Ru4RhAl5 (P4/m, #83) | DFT-HSE06 | N(E) within ~0.2 eV of E_F 0.498 states/eV per atom
TiAg2 (Cmmm, #65) | PET-OMat-S (machine-learned potential) | softest optical mode frequency at q = 0 (negative if unstable) 84.19 cm⁻¹
dhcp palladium (P6_3/mmc, #194), [11-20] axis strained uniaxially by -0.8% | LAK | N(E) within ~0.2 eV of E_F 2.278 states/eV per atom | mean Fermi velocity ⟨v_F⟩ 2.159 10⁵ m/s | strain energy E_s 0.100 meV/atom | σ (uniaxial, tension positive) -0.070 GPa
Ti4PAsBiSb (P2/m, #10), under biaxial strain of -1.5% in the (001) plane | DFT-PBEsol | calculated E_g 0.00 eV